clean (0001) surface of ruthenium in comparison with amorphous SiO₂ bearing 4.1 OH per square nanometer, initial uptake of HfCl4 after the inhibitor butanal (100 Pa; a layer with a one-molecule gap in each cell wherever it stays), at 10 Pa precursor / transition-state theory on rev-vdW-DF2//r2SCAN+rVV10 (no better than guessing on published processes) (remark: this method missed its lab check on sticking probabilities; first steps on ideal surfaces, not a film's selectivity; one patch of a glass that a learned potential made; the slab has a lower form; this approach missed its lab check on selectivity; uptake on Ru(0001) may be too high) / log10 of the uptake selectivity for Ru(0001) over SiO₂ (ratio of rates) at 150 °C: 0.1 / log10 of the uptake selectivity for Ru(0001) over SiO₂ (ratio of rates) at 250 °C: 0.4 / log10 of the uptake selectivity for Ru(0001) over SiO₂ (ratio of rates) at 350 °C: 1.0